Computed values

formula  symmetry  system  functional  κL ∥ a (within one 100 nm grain) [W m⁻¹ K⁻¹]  b-axis lattice thermal conductivity of a single 100 nm grain [W m⁻¹ K⁻¹]  κL ∥ c (within one 100 nm grain) [W m⁻¹ K⁻¹]
lithium metaarsenate  C2/c, No. 15  calculated at 300 K  r2SCAN  1.4  1.3  2.5